First-principles data

Sc4InN5 in C2/m by r2SCAN => magnetic moment 0.00 μ_B/atom
orthorhombic HfTi10MnB24 in #65, (043) surface by r2SCAN => work function 4.43 eV
trigonal Sr3MgAs6O18I2 in #143 by r²SCAN+rVV10 => magnetic moment 0.00 μ_B/atom
triclinic Cu2TiO3(SeO3) in #2 by r²SCAN+rVV10 (remark: the magnetic order is undecided) => largest atomic magnetic moment 0.67 μ_B, saturation magnetization 0.00 T, energy change from FM to the most stable non-FM ordering -6 meV per magnetic atom
triclinic BiScO2 in #2 by r²SCAN+rVV10 => calculated minimum direct band gap 0.13 eV
triclinic B26P3 in #2 by r²SCAN, harmonic => lowest zone-center optical phonon frequency from r2SCAN (imaginary modes shown as negative) 143 1/cm, r2SCAN wavenumber of the highest optical mode at Γ excluding the non-analytical term 1124 1/cm, DFT (r2SCAN) frequency of the lowest-lying period-doubling lattice mode (imaginary taken as negative) -111 1/cm, frequency of the most unstable phonon mode from r2SCAN (negative, or 0 if all modes are stable) -111 1/cm, maximum phonon frequency (r2SCAN) 1135 1/cm
Ti4Mn2C5As in P63/mmc by PBEsol => V/N 10.1 Å3/atom
monoclinic Sr2ZnO2(SeO4) in #7 by r2SCAN => magnetic moment 0.00 μ_B/atom
ScTiOsO6 in P1 by r²SCAN+U => magnetic moment 0.00 μ_B/atom
tetragonal MnAuF3 in #99 by r²SCAN+U (remark: the magnetic order is undecided) => largest atomic magnetic moment 3.89 μ_B, saturation magnetization 0.62 T, magnitude of the spin polarization at the Fermi level 56 %, energy change from FM to the most stable non-FM ordering 0.0 meV per magnetic atom
Fe2MoO6 in P2/c by r²SCAN+U => V/N 12.6 Å3/atom
V3MnFe2 in P4/mmm by r2SCAN => ΔE_f -0.12 eV atom⁻¹
triclinic BaFe2O3(OH)2·9H2O in #2 by r²SCAN+U+rVV10 => calculated energy gap 3.47 eV
orthorhombic CuSi3 in #74 by r2SCAN => ΔE_f 0.05 eV atom⁻¹
ScHg2Sn in P4/mmm by r²SCAN+rVV10 => magnetic moment 0.00 μ_B/atom
triclinic Ag2TiSnO6 in #2 by r²SCAN+rVV10 => calculated energy gap 0.00 eV